Simulation summary

vdW-DF-cx run on ScOCl (Pmmn) finished: mean atomic volume = 19 Å³/atom